DFT results

| formula | symmetry | theory | formation energy [eV per atom] |
|---|---|---|---|
| Ag₂C₃Se₃ | P1̄ | r²SCAN | 0.21 |
| Sc₅O₂ | C2/m | r²SCAN+rVV10 | -1.82 |
| SrGeSe₂ | Pmc2₁ | HSE | -1.22 |
| Mg2ZrIr3 | P-3m1 | r²SCAN | -0.68 |
| BaAgBi | P6₃/mmc | r²SCAN | -0.80 |
| Fe6AlGe | P4/mmm | r²SCAN | -0.10 |
| LuNbSi | P4/nmm | r²SCAN | -0.70 |
| Ca₂InAsN₄ | Pmn2₁ | HSE | -0.40 |
| Ba₂RuO₃ | Immm | r²SCAN | -2.17 |
| CrCoPt₂ | P4/mmm | r²SCAN | -0.28 |
| Sc₂FeGa₈ | P4/mmm | r²SCAN | -0.41 |
| BaAg₂SnTe₄ | I222 | r²SCAN | -0.66 |
| Fe₃Al₁₃ | R3c | r²SCAN | -0.16 |
| Ca₃In₂Cl₈ | C2/m | r²SCAN+rVV10 | -2.20 |
| Zn₂Mn₃O₈ | C2/m | r²SCAN | -1.92 |
| Be₂PbSnP₄ | I4̄ | r²SCAN | -0.19 |
| skutterudite-type NiSb₃ | - | r²SCAN | -0.13 |
| InVTe2O8 | P21/c | r²SCAN+U+rVV10 | -1.69 |
| CaPbO₂ | Pmmn | r²SCAN+rVV10 | -2.07 |
| Mg₇NiIn₈F₄₀ | P1̄ | r²SCAN | -3.14 |
| CaMo2O4 | I-4m2 | r²SCAN | -2.20 |
| Zr2GeTe | P63/mmc | r²SCAN+rVV10 | -1.04 |
| PdInSb | F4̄3m | r²SCAN+rVV10 | -0.40 |
| Rh2CuSb | Fm-3m | r²SCAN+rVV10 | -0.30 |
| TmPd2Si | Pnma | r²SCAN | -1.03 |
| SrScBi | I4/mmm | r²SCAN+rVV10 | -0.83 |
| Cd4BeTe5 | I-4 | vdW-DF3-opt2 | -0.36 |
| ordered Nb₂In₀.₅Al₀.₅C | P6̄m2 | r²SCAN | -0.56 |
| Al8C3N4 | R-3m | r²SCAN | -0.86 |
| ordered Ga₀.₈₇₅Al₀.₁₂₅Bi | F4̄3m | GGA-PBEsol | 0.06 |
| Cs₂Cu₂TiTe₄ | C222 | r²SCAN+rVV10 | -0.87 |
| cubic BaSnO3 | Pm-3m | r²SCAN+rVV10 | -2.56 |